Simulation summary

According to r²SCAN+rVV10 shifted to the HSE06 gap, K3HoBr6 (P21/c) has a refractive index at long wavelengths of 1.72, an electronic permittivity of 2.94, a refractive index at 589 nm of 1.75, a birefringence at long wavelengths of 0.007, a birefringence at 589 nm of 0.008 and a Abbe number of 33. At the r²SCAN shifted to the HSE06 gap level, RbBaZnF6 (Imma) shows a refractive index at long wavelengths of 1.65, an electronic permittivity of 2.71, a refractive index at 589 nm of 1.91, a birefringence at long wavelengths of 0.296, a birefringence at 589 nm of 0.645 and an onset of direct absorption at 1 per μm of 1.89 eV. According to r²SCAN+U shifted to the HSE06 gap, MgCrO5P (C2/c) has a refractive index at long wavelengths of 1.75, an electronic permittivity of 3.07, a refractive index at 589 nm of 1.78, a birefringence at long wavelengths of 0.137, a birefringence at 589 nm of 0.150 and a Abbe number of 44. At the r²SCAN shifted to the HSE06 gap level, Ta2NaRbO6 (P4/mmm) shows a refractive index at long wavelengths of 2.11, an electronic permittivity of 4.44, a refractive index at 589 nm of 2.18, a birefringence at long wavelengths of 0.003, a birefringence at 589 nm of 0.004 and a Abbe number of 22. At the r²SCAN shifted to the HSE06 gap level, Am3ScO6 (R-3) shows a refractive index at long wavelengths of 2.35, an electronic permittivity of 5.51, a refractive index at 589 nm of 2.67, a birefringence at long wavelengths of 0.116, a birefringence at 589 nm of 0.177 and an onset of direct absorption at 1 per μm of 2.63 eV. According to r²SCAN+rVV10 shifted to the HSE06 gap, PuSrTlBr6 (P-31c) has a refractive index at long wavelengths of 1.76, an electronic permittivity of 3.08, a refractive index at 589 nm of 1.78, a birefringence at long wavelengths of 0.028, a birefringence at 589 nm of 0.030 and a Abbe number of 37. According to r²SCAN shifted to the HSE06 gap, RuBaSbO6 (P312) has a refractive index at long wavelengths of 2.08, an electronic permittivity of 4.31, a refractive index at 589 nm of 2.19, a birefringence at long wavelengths of 0.159, a birefringence at 589 nm of 0.231 and an onset of direct absorption at 1 per μm of 2.62 eV. According to r²SCAN shifted to the HSE06 gap, Rb2AsF8 (C2/m) has a refractive index at long wavelengths of 1.38, an electronic permittivity of 1.90, a refractive index at 589 nm of 1.39, a birefringence at long wavelengths of 0.119, a birefringence at 589 nm of 0.139 and a Abbe number of 44. According to r²SCAN shifted to the HSE06 gap with spin–orbit coupling, Li5BiSi2O8 (C2) has a refractive index at long wavelengths of 1.83, an electronic permittivity of 3.34, a refractive index at 589 nm of 1.89, a birefringence at long wavelengths of 0.051, a birefringence at 589 nm of 0.060 and a Abbe number of 15. According to r²SCAN shifted to the HSE06 gap, SrHfP2O8 (P-3) has a refractive index at long wavelengths of 1.68, an electronic permittivity of 2.82, a refractive index at 589 nm of 1.70, a birefringence at long wavelengths of 0.036, a birefringence at 589 nm of 0.037 and a Abbe number of 60. At the r²SCAN shifted to the HSE06 gap with spin–orbit coupling level, KNa4I5 (Immm) shows a refractive index at long wavelengths of 1.82, an electronic permittivity of 3.32, a refractive index at 589 nm of 1.87, a birefringence at long wavelengths of 0.001, a birefringence at 589 nm of 0.002 and a Abbe number of 24. At the r²SCAN+rVV10 shifted to the HSE06 gap level, ZrAgCsSeS2 (P2_1/m) shows a refractive index at long wavelengths of 2.55, an electronic permittivity of 6.51, a refractive index at 589 nm of 2.90, a birefringence at long wavelengths of 0.295, a birefringence at 589 nm of 0.498 and an onset of direct absorption at 1 per μm of 2.05 eV.